Computed values

| Formula | Case | Method | Remark | Result |
|---|---|---|---|---|
| F on N's site with added H near the interface of Si3N4 on the polar faces of GaN | Ga-face GaN(0001)/Si3N4, interface no. 1, 1.2 Å on the GaN side | HISS | one site in one model; a metastable level in HSE06; its depth differs with its charge; the same calculation in HSE06 missed its lab check | +3/+2 trap level above the GaN valence band edge 2.79 eV; +2/+1 trap level above the GaN valence band edge 2.18 eV |
| interstitial O near the interface of Al2O3 on GaN(0001) | 0.0 Å into the GaN from interface 2, the N face, (000-1), of GaN against Al2O3, bonded to 3 Ga at charge +2, bonded to 3 Al at charge -2 | DFT (r2SCAN) | one site in one model; a metastable level in HSE06; includes a wider rearrangement of the stack; the defect moves or rebonds away from this site; its depth differs with its charge; the same calculation in HSE06 missed its lab check | +2/+1 trap level above the GaN valence band edge 1.21 eV; +1/0 trap level above the GaN valence band edge 0.45 eV |
| an N vacancy near the interface of Al2SiO5 on GaN(0001) | 1.5 Å into the GaN from interface 1, the Ga face, (0001), of GaN against Al2SiO5 | hybrid DFT (HSE06) | one site in one model; one charge is only metastable; this method missed its lab check | -1/-2 trap level above the GaN valence band edge 4.36 eV; -2/-3 trap level above the GaN valence band edge 4.41 eV |